substitutional Mg on an Ga site near the amorphous Al2O3/amorphous InGaZnO4 interface, at a depth of 2.3 Å in amorphous InGaZnO4 from interface 1
functional: HISS
remark: one site in one model; a metastable level in HSE06; the same calculation in HSE06 missed its lab check
E_t − E_v (0/-1), a-InGaZnO4: 1.62 eV

single oxygen vacancy with an added NH unit near the amorphous SiO2/amorphous InGaZnO4 heterointerface, at a depth of 3.3 Å in amorphous InGaZnO4 from interface 1
functional: TASK
remark: one site in one model; a metastable level in HSE06; the glass itself may hold the carrier; the passivant doesn't stay bonded at the defect; includes a wider rearrangement of the stack; an unsure charge correction; the same calculation in HSE06 missed its lab check
E_t − E_v (+4/+3), a-InGaZnO4: 0.77 eV
E_t − E_v (+3/+2), a-InGaZnO4: 0.51 eV